First-principles data

WC run on ZrPbTeSe₆ (Cm, no. 8) (remark: doubtful: it includes the strain energy of another functional's geometry) finished: ΔH_mix relative to Pb₂TeSe₆ (C2/m) and Zr₂TeSe₆ (C2/m) = 65.17 meV per atom